PtTiGeSi (P4mm); DFT-LDA; C13: 133.3 GPa; C33: 293.0 GPa; C44: 82.23 GPa; Poisson's ratio from the Hill-averaged bulk and shear moduli: 0.363
GeTiO3 (Pm-3m); GGA-PBEsol (remark: without LO-TO splitting); ω_max(Γ): 584 cm-1
ScAgCr2O8 (I-4m2), at 12 GPa; mBJ; conduction-band effective mass: 1.71 m0
Cd4SSe2Te (I-42m); DFT-LDA; calculated bandgap energy: 0.52 eV
Cs2Zn2BiP (P-6m2); r2SCAN0; calculated bandgap energy: 0.55 eV
infinite-layer SrCuO2 (P4/mmm); DFT-LDA; N(E) within ~0.2 eV of E_F: 0.174 states/eV per atom; mean Fermi speed: 6.821 10⁵ m/s
CsKZn2Bi2 (P-3m1); BLYP; lowest optical phonon frequency at Γ (imaginary shown as negative): 23.33 cm-1
AuCd-type MoPt, uniaxial [100] strain of +1%; MEAM (force field); E_strained − E_unstrained: 1.591 meV atom⁻¹; longitudinal stress in uniaxial tension (+) or compression (−): 3.412 GPa